First-principles data

When La2YScO6 [R3, no. 146] is calculated with MACE-MPA-0 (machine-learned potential), the transverse wave speed c_T in a polycrystalline solid is 2.930 km/s and the θ_D^el is 392.6 K.